DFT results

Within transition-state theory on optB88-vdW//r2SCAN+rVV10, MoCl5 adsorbed on a full inhibitor layer of acetylacetone (enol) (bound by Hacac + OH* → C5H7O2* + H2O; 2.0 per nm²), less one molecule per cell, on a-TiO₂ (4.1 OH/nm²) (slab cell with a surface area of 1.46 nm²) (remark: not checked against measurements; one patch of a glass that a learned potential made; with estimated vibrations) is found to have a molecular desorption activation energy from the local Arrhenius slope at 400 °C of 1.20 eV, a common logarithm of k_des in s⁻¹ for the molecularly adsorbed species leaving intact at 250 °C of 5.7, a common logarithm of k_des in s⁻¹ for the molecularly adsorbed species leaving intact at 400 °C of 8.2 and a common logarithm of k_des in s⁻¹ for the molecularly adsorbed species leaving intact at 550 °C of 9.9.

the Si–Si oxidation reaction between the HO₂⁻ anion and the SiHF₂–SiH₃ molecular cluster model of silicon in water (3 additional explicit water molecules, 1 M etchant, stepwise oxidation) was studied in ωB97M-V/SMD//B3LYP-D4 (remark: this method missed its lab check), where its ΔE_elec of the reactant complex vs. separated reactants equals -37.0 kJ/mol, its ΔE_elec of the first intermediate (adduct) vs. separated reactants equals -56.5 kJ/mol, its electronic energy of the second transition state relative to the separated reactants (Si-O forms and Si-O breaks) equals -41.5 kJ/mol, its electronic energy of the second intermediate relative to the separated reactants (with the bond whole) equals -55.3 kJ/mol, its E_el(INT3, adduct) − E_el(separated reactants) equals -112.8 kJ/mol and its electronic energy of the fourth transition state relative to the separated reactants (Si-O forms, Si-Si breaks and O-O breaks) equals -72.5 kJ/mol.

Within scalar-relativistic r2SCAN, the potassium–bismuth neutral-atom pair in isolation (state: lowest found, ratio: interaction energy / unscreened nuclear repulsion energy) (remark: not checked against measurements; lacks spin-orbit coupling, which matters here) is found to have a screening function φ(1.1 Å) of 0.00662, a screening function φ(1.2 Å) of 0.00498, a screening function φ(1.3 Å) of 0.00374, a screening function φ(1.4 Å) of 0.00280, a screening function φ(1.5 Å) of 0.00209 and a screening function φ(1.6 Å) of 0.00155.

the reaction of Al(N(CH₃)₂)2* with TiI₄* to form Al(N(CH₃)₂)2I* and TiI₃* on Al-terminated Al₃Ti(110) was studied in rev-vdW-DF2 (remark: this method puts whole depositions too far uphill), where its energy change of the surface reaction, each species adsorbed on its own equals -0.25 eV.